{"formula": "ordered AlSb0.5As0.5", "sg": "P-4m2, no. 115", "case": "Si_{i}, an ordered alloy", "xc": "HSE", "d_NN(Si–Al) at q = +2 [Å]": 2.79, "d_NN(Si–Al) at q = 0 [Å]": 2.32}